First-principles data

Formula & Space group & Theory & Remark & Result \\
\hline
F-43m CuI(110) on I4/mcm SrS2(001), fit 3 & - & r2SCAN+rVV10 & - & work of separation 0.695 J/m²; minimum distance across the interface d$_{min}$ 2.19 Å; interface dipole -0.0389 eV \\
cubic Hf$_3$InO & Pm$\bar{3}$m, No. 221 & DFT (r2SCAN) & the crystal is unstable & energy released on reaction with solid magnesium 1.65 eV per Mg atom \\